- MnSnIn4S8 (space group No. 160), neutral S_i defect, supercell size: 28 atoms, reference: pure elements: SevenNet-l3i5 (machine-learned potential) (remark: not the ground state) E_form 0.87 eV
- Rh5AuIn4 (space group No. 123), neutral Rh_Au defect, supercell size: 40 atoms, reference: pure elements: PBEsol E_form 0.83 eV
- NbW2S3Se3 (space group No. 156), neutral V_Se defect (site 1 of 3), supercell size: 36 atoms, reference: pure elements: MS-B86bl (remark: doubtful: it includes the strain energy of another functional's geometry) E_form 1.65 eV
- Cd4HfSnO8 (space group P2/m), neutral Cd vacancy (site 2 of 2), 28-atom cell, from the pure elements: r²SCAN E_form 5.29 eV
- MgZn7S5Se3 (space group No. 8), neutral V_Zn defect (site 5 of 7), supercell size: 32 atoms, reference: pure elements: r2SCAN+D3(BJ) E_form 4.28 eV
- Ti5Al11 (space group No. 99), neutral V_Ti defect (site 4 of 5), 32-atom supercell, Ti-rich conditions: MACE-MPA-0 (machine-learned potential) E_form 1.97 eV
- HfTiV2Se8, neutral Hf_V defect in a sheet, supercell size: 36 atoms, reference: pure elements: BEEF-vdW (remark: doubtful: it includes the strain energy of another functional's geometry) E_form -1.56 eV
- RbK2LaI6 (space group No. 146), neutral La_K defect (site 2 of 2), supercell size: 30 atoms, reference: pure elements: PBEsol E_form 1.59 eV
- WMoIrRh (space group Pmmm), neutral Ir vacancy, 32-atom cell, from the pure elements: r2SCAN+SOC E_form 4.05 eV
- Sr3Rh8B6 (space group Fmmm), neutral Rh vacancy (site 3 of 3), 34-atom cell, from the pure elements: HSE06 (remark: doubtful: it includes the strain energy of another functional's geometry) E_form 3.30 eV
- Sn3Ge7 (space group No. 44), neutral V_Sn defect (site 3 of 3), 30-atom supercell, Sn-rich conditions: LDA E_form 2.53 eV
- Pt7Cu2 (space group No. 162), neutral V_Cu defect, 27-atom supercell, Pt-rich conditions: HSE06 (remark: doubtful: it includes the strain energy of another functional's geometry) E_form 0.85 eV
- Cd7HgSe7Te (space group No. 8), neutral V_Cd defect (site 2 of 7), supercell size: 32 atoms, reference: pure elements: HSE06 (remark: doubtful: it includes the strain energy of another functional's geometry) E_form 4.28 eV
- Sr8In2P (space group No. 2), neutral V_Sr defect (6-fold site), supercell size: 33 atoms, reference: pure elements: r²SCAN (remark: doubtful) E_form 1.72 eV
- Nb2V3Al (space group No. 166), neutral Al_Nb defect, supercell size: 24 atoms, reference: pure elements: PBEsol E_form 0.42 eV
- TiNiCu4Al2 (space group No. 47), neutral Ni_Ti defect, supercell size: 32 atoms, reference: pure elements: r²SCAN E_form 0.19 eV